Within r²SCAN, a neutral Ag vacancy in BaMgAgGa [R3m] (32-atom cell) is found to have an electronic density of states near the Fermi level (within about 0.4 eV) of 0.582 states/eV per atom.

Within PBEsol, Cr substituting for Fe (next to 8 Fe) in Fe6Si [R-3m] (1 in 24) (remark: doubtful) is found to have an electronic density of states near the Fermi level (within about 0.4 eV) of 0.890 states/eV per atom, a spin polarisation in the vicinity of the Fermi level of 24.89 %, a total spin magnetic moment of the cell of 43.27 μB and a maximum local spin moment of 2.387 μB.

Neutral interstitial Ge (Ge(i)) in ScRu2Ge2 [#139] (supercell of 25 atoms) was studied in HSE03, where its electronic density of states near the Fermi level (within about 0.4 eV) equals 0.350 states/eV per atom.

The neutral Ge vacancy (VGe) in CaGeN [#129] (supercell of 24 atoms) was studied in optB88-vdW, where its electronic density of states near the Fermi level (within about 0.4 eV) equals 0.201 states/eV per atom.

Within r²SCAN, a substitutional B impurity at the C site (BC) (next to 2 Hf and 4 Ta) in tetratantalum hafnium pentacarbide [#87] (1 in every 15 substituted) is found to have an electronic density of states near the Fermi level (within about 0.4 eV) of 0.282 states/eV per atom.

In substituting for Sb in Sc4CuC2Sb [P-6m2] (1 in 4) was studied in PBEsol, where its electronic density of states near the Fermi level (within about 0.4 eV) equals 0.491 states/eV per atom.

A neutral Ta antisite on the Nb site (TaNb) in TaNbW6 [#123] (supercell of 32 atoms) was studied in r²SCAN, where its electronic density of states near the Fermi level (within about 0.4 eV) equals 0.386 states/eV per atom.

A substitutional Sb impurity at the Sn site (SbSn) (next to 2 Ge and 2 Sn) in Si2GeSn [#25] (1 in every 8 substituted) was studied in HSE06, where its electronic density of states near the Fermi level (within about 0.4 eV) equals 0.170 states/eV per atom.